First-principles data

Crystal	Space group	Theory	Bulk modulus [GPa]
Cs2HfO3	Cmce	r²SCAN	27
tetragonal RaSnAs2	I4/mcm, No. 140	r2SCAN+rVV10	43
rhombohedral Li2AuSc2O4Cl	R-3m, No. 166	r²SCAN	101
monoclinic Sr3LuScO6	C2, No. 5	r²SCAN	100
trigonal ZnAlIO6	P-31c, No. 163	r²SCAN	149
monoclinic SrMgCdP2	P2_1/c, No. 14	GGA-PBEsol	59
cubic K2LiGdH6	Fm-3m, No. 225	r2SCAN+rVV10	22
rhombohedral Au2Zr5N4	R-3m, No. 166	r²SCAN	197